crystal  space group  theory  result
Sr3Mg2Bi4  C2/m  r²SCAN+rVV10  electron occupation of the 6s subshell per bismuth atom 1.8; band center ε_6s − EF of occupied Bi states -10.40 eV; electron occupation of the 6p subshell per bismuth atom 4.6; band center ε_6p − EF of occupied Bi states -1.83 eV
Bi₃SeBr₇  P3m1  HSE06  calculated VBM–CBM gap 2.89 eV
ScHfAs2  I41/amd  r²SCAN  colour parameter L* 66; CIELAB a* -1; yellowness (b*) -3; C* 3
C₂H₆O₂N₄  P2₁/c  r²SCAN+SOC  magnitude of the valence-band spin splitting 0.00 meV; valence-band spin-splitting constant 0.00 eV Å; conduction-band spin splitting 0.00 meV; conduction-band spin-splitting coefficient α 0.00 eV Å